1. Al₃InSe₁₀ (space group P1, #1): rev-vdW-DF2 mean electron mass 0.40 m_e
2. Au9Ga2Bi (space group P6/mmm), Zn substituting for Ga, 1 in 6: DFT-PBEsol density of states within about 0.4 eV of the Fermi level 0.301 states/eV per atom
3. ClO₂SbSr(100) (space group Cmcm, #63), slab thickness = 11.3 Å: hybrid DFT (HSE06) calculated smallest direct gap 2.865 eV
4. Al₃La₃RhSn₂ (space group P6̄2m, #189): r2SCAN+SOC (remark: doubtful: it includes the strain energy of another functional's geometry) energy of formation -0.8 eV/atom
5. MoReS₃Te (space group Pm, #6), 2D slab, layer count 3: r2SCAN+D3(BJ) (remark: doubtful) work function 3.9 eV
6. Ni₂SiSr (space group Pmmn, #59): PBEsol+DMFT largest lasting moment of a d shell in the paramagnet 0.031 μB, largest instantaneous moment of a d shell 0.935 μB, mass enhancement of the quasiparticles 1.181
7. MnMoV₂(110) (space group F4̄3m, #216), slab thickness = 10.4 Å: DFT-PBEsol work function 4.7 eV
8. CrNbPt₆ (space group P4/mmm, #123), neutral interstitial oxygen, 32-atom host supercell, chemical potentials taken from the elemental phases: DFT (r2SCAN) defect formation energy 1.4 eV
9. Fe₃P₄Ru (space group C2, #5): hybrid DFT (HSE06) volume 12 Å³/atom
10. Mg₂Se₂Te₃Zn₃ (space group Cm, #8), zinc-site indium (site 1 of 3), on 1 of 9 sublattice sites: HISS calculated widest gap near the Fermi level 1.750 eV, calculated gap between filled and empty levels 0.000 eV
11. orthorhombic indium(II) sulfide, sulfur-site beryllium, on 1 of 16 sublattice sites: DFT (r2SCAN) substitution energy 3.5 eV
12. Mg3Nb6O11 (space group P-3m1), Cu substituting for Mg (4-fold site), 1 in 6: hybrid DFT (HSE06) (remark: doubtful) calculated widest gap near the Fermi level 0.752 eV, net spin moment of the cell 0.999 μB
13. DyO₂Rb (space group R3̄m, #166), dysprosium-site calcium, on 1 of 7 sublattice sites: DFT-PBEsol lattice constant a 3.455 Å, lattice constant c 19.28 Å, mean distance from the doped site to its 6 nearest neighbours 2.392 Å, change in volume per atom -0.611 %
14. Ba₃Ga₂Pt₇ (space group C2/m, #12): DFT (r2SCAN) density of states within about 0.4 eV of the Fermi level 0.368 states/eV per atom
15. CrP₄ (chromium tetraphosphide), slab cut parallel to the (001) plane, thickness: approx. 11 Å: DFT-PBEsol density of states within about 0.2 eV of the Fermi level 0.348 states/eV per atom, spin polarisation near the Fermi level 14.54 %, largest spin moment on one atom 1.169 μB
16. MgMnSi (space group P4/nmm, #129), neutral silicon vacancy, supercell of 24 atoms: DFT-PBEsol mean outward shift of the defect site's first shell of neighbours -0.034 Å, largest shift of a host atom 0.043 Å